[r2SCAN] zinc-blende beryllium polonide (F-43m): volume per atom = 25.4 Å3/atom
[r2SCAN] GaCdSr (C2/m): volume per atom = 26.1 Å3/atom